Computed values

adsorbed H atom on amorphous SiO2 (4.1 OH/nm²), θ = 0.69 nm⁻² by rev-vdW-DF2//r²SCAN+rVV10 (remark: the same calculation in r2SCAN+rVV10 missed its lab check; one small patch, and a learned potential made the glass; the surface is metastable, as it has a lower form) → adsorption energy (negative if bound) -0.11 eV, adsorption energy (against half a free H2 molecule) 2.32 eV
tBuOH adsorbed on fluorinated α-Al2O3(0001), with 15.3 bridging F per nm², associative (non-dissociative) adsorption at 0.73 nm⁻² by rev-vdW-DF2//r²SCAN+rVV10 (remark: not checked against measurements) → adsorption energy (negative if bound) -0.29 eV